Simulation summary

Task: estimate the r2SCAN+rVV10 result for the band of the Hf-O stretch of O bonded to Hf and Zn (mixed with the Zn-O stretch of O bonded to Hf and Zn; Si-O stretch of OH bonded to Si; one mode per cell) at the reacting site after the step Zn-O-H* + HfCl4 → Zn-O-HfCl3* + HCl (earlier: ZnMe2 binds at O-H and loses Me as CH4, then H2O replaces the grafted group's Me with OH, releasing CH4) on SiO2(101) (α-cristobalite, 4.9 single silanols/nm²) (1.6 nm² cell) (remark: not checked against measurements; the product may have lower forms).
Answer: IR intensity per cell with the field normal to the surface 28 km/mol

Task: estimate the r2SCAN+rVV10 result for the band of the bend of OH bonded to two Zn (the lower in wavenumber of 2 such; 2 modes per cell) at the reacting site after the step O-MoO2Cl* + H2O → O-MoO2(OH)* + HCl (earlier: MoO2Cl2 binds at O-H and loses Cl as HCl) on amorphous InGaZnO4 with a surface OH density of 6.9 nm⁻² (1.2 nm² cell) (remark: not checked against measurements; one small patch, and a learned potential made the glass; the product may have lower forms).
Answer: IR intensity per cell with the field normal to the surface 31 km/mol

Q: What does r2SCAN+rVV10 give for the band of the Ge-B stretch of BH2 bonded to Ge (one mode per cell) at the reacting site after the step BH3(g) → BH2* + H* (at two bonded surface atoms (bare Ge and bare Ge)) on Si(110) surface with all other sites capped by H (1.3 nm² cell) (remark: not checked against measurements; the product may have lower forms)?
A: The IR intensity per cell with the field normal to the surface is 1.6 km/mol.

Task: estimate the HSE06-D3(BJ) result for the band of the antisymmetric N-H stretch of hydrogen-bonded NH2 bonded to Si (one mode per cell) at the reacting site after the step N-H* + SiMe3(NMe2) → N-SiMe3* + HNMe2 on β-Si3N4(10-10) surface terminated with 4.5 NH2 and 4.5 NH per nm² (1.3 nm² cell) (remark: not checked against measurements; the product may have lower forms).
Answer: IR intensity per cell with the field normal to the surface 8.5 km/mol

Q: What does DFT-PBEsol give for the band of the antisymmetric deformation of CH3 bonded to Ru and Si (the lower in wavenumber of 2 such; 2 modes per cell) at the reacting site before the step Cl* + SiMe3* → SiMe3Cl (earlier: SiMe3Cl dissociates at its bond to Cl) on Ru(0001) with no preadsorbed species (1.0 nm² cell) (remark: not checked against measurements)?
A: The IR intensity per cell with the field normal to the surface is 0.2 km/mol.

Q: What does DFT-PBEsol give for the band of the antisymmetric C-H stretch of CH3 bonded to N (the higher in wavenumber of 2 such; 5 modes per cell) at the reacting site after the step O-H* + Hf(NMe2)4 → O-Hf(NMe2)3* + HNMe2 on (OH + H)/AlN(10-10) at full coverage (one OH atop each surface Al, one H atop each surface N) (0.9 nm² cell) (remark: not checked against measurements; the product may have lower forms)?
A: The IR intensity per cell with the field normal to the surface is 17 km/mol.

Task: estimate the DFT-PBEsol result for the band of the torsion of OH bonded to Hf (mixed with the Hf-O stretch of OH bonded to Hf; motion of the slab's own bonds; 2 modes per cell) at the reacting site before the step O-H* + MoF6 → O-MoF5* + HF on hydroxylated monoclinic HfO2(-111) slab carrying 2.3 bridging and 2.3 terminal OH groups per square nanometer (1.3 nm² cell) (remark: not checked against measurements; other bonds also changed, which the equation doesn't show; less sure, as it couples to atoms that were held; rough, from few k-points).
Answer: infrared band strength per cell, summed over the two in-plane axes 270 km/mol